Computed values

Task: estimate the HSE06-D3(BJ)//r2SCAN+rVV10 result for the reaction Mo(cht)(CO)3 → Mo(cht)(CO)2* + CO (Mo(cht)(CO)3 = tricarbonyl(cycloheptatriene)molybdenum) on amorphous HfO$_2$ with 6.7 OH per 100 Å² of surface (1.19 nm² supercell) (remark: not checked against measurements; one patch of a glass that a learned potential made).
Answer: final-state energy with products adsorbed, relative to reactants at infinite separation -0.36 eV, reaction energy between isolated reactants and isolated products -0.10 eV and byproduct desorption energy, E$_{des}$ 0.26 eV

Q: What does transition-state theory on r2SCAN+rVV10 give for H2 adsorbed on a full inhibitor layer of N,N-dimethylaniline (bound by PhNMe2 → C8H10N* + ½ H2; 2.0 per nm²) on bare W(110) (1.48 nm² cell, gas at 10 Pa) (remark: this method missed its lab check on layers' densities and losses)?
A: The log10 of the equilibrium site occupancy (fraction of sites) by the intact molecule at 250 °C, neglecting reactions is -7.7.

Task: estimate the optB88-vdW//r2SCAN+rVV10 result for the reaction AlHMe2 → AlMe2* + H* (AlHMe2 = hydridodimethylaluminium) at a full inhibitor layer of aniline (bound by aniline → C6H6N* + ½ H2; 5.4 per nm²) on Cu(111) (clean surface) (1.48 nm² supercell) (remark: not checked against measurements; a lower path may exist; an inhibitor lifts off the surface, over an unknown barrier; includes a rearrangement of the surface; the inhibitors move aside, over an unknown barrier; the top may be a constrained point on the way into the layer).
Answer: transition-state energy referenced to the reactants at infinite separation 0.08 eV

Task: estimate the transition-state theory on r2SCAN+rVV10 result for the reaction F* + Hf(MeCp)2Me(OMe) → OMe* + Hf(MeCp)2MeF (Hf(MeCp)2Me(OMe) = methoxo(methyl)bis(methylcyclopentadienyl)hafnium) on amorphous Si3N4 with 4.3 F and 4.3 NH per nm² (1.16 nm² cell, gas at 10 Pa) (remark: this method missed its lab check on sticking probabilities; a higher saddle may lie on the way; its edge-sharing tetrahedra may be unusually reactive; one patch of a glass that a learned potential made; the slab has a lower form).
Answer: log10 of the net turnover frequency in s⁻¹ at 150 °C, neglecting competing reactions -6.9, log10 of the net turnover frequency in s⁻¹ at 250 °C, neglecting competing reactions -6.5, log10 of the net turnover frequency in s⁻¹ at 350 °C, neglecting competing reactions -6.2 and log10 of the net turnover frequency in s⁻¹ at 450 °C, neglecting competing reactions -6.0